polar orthorhombic ZrO2 (space group 29) with cation-site Er at 6.25% and compensating O vacancies on 1.56% of the O sublattice, (111) film at +2% biaxial strain, one quasi-random Zr30Er2O63 cell by r²SCAN+rVV10 -> ⟨Z*⟩ of Er 3.94 e, ⟨Z*⟩ of Zr 5.34 e, ⟨Z*⟩ of O -2.67 e
polar orthorhombic (Pca21) HfO2 with Er on 6.25% of the cation sites and compensating vacancies on 1.56% of the O sites, (111) film at +2% biaxial strain, one quasi-random Hf30Er2O63 cell by r²SCAN+rVV10 -> ⟨Z*⟩ of Er 3.90 e, ⟨Z*⟩ of Hf 5.17 e, ⟨Z*⟩ of O -2.59 e
monoclinic HfO2, space group P21/c, doped with erbium (18.8% of cation sites) and containing 4.69% compensating oxygen vacancies, stress-free, one quasi-random Hf26Er6O61 cell by r²SCAN+rVV10 -> ⟨Z*⟩ of Er 3.84 e, ⟨Z*⟩ of Hf 5.03 e, ⟨Z*⟩ of O -2.52 e
monoclinic Hf0.5Zr0.5O2, space group P21/c, doped with erbium (6.25% of cation sites) and containing 1.56% compensating oxygen vacancies, clamped to the polar phase's (001) plane at 0% biaxial strain, in its own lowest orientation, one quasi-random Hf15Zr15Er2O63 cell by r²SCAN+rVV10 -> ⟨Z*⟩ of Er 3.87 e, ⟨Z*⟩ of Hf 5.14 e, ⟨Z*⟩ of Zr 5.22 e, ⟨Z*⟩ of O -2.59 e
Hf0.5Zr0.5O2 in the tetragonal P42/nmc structure with Er replacing 12.5% of the cations, charge-balanced by vacancies on 3.12% of the O sites, stress-free, one quasi-random Hf14Zr14Er4O62 cell by r²SCAN+rVV10 -> ⟨Z*⟩ of Er 3.95 e, ⟨Z*⟩ of Hf 5.23 e, ⟨Z*⟩ of Zr 5.37 e, ⟨Z*⟩ of O -2.65 e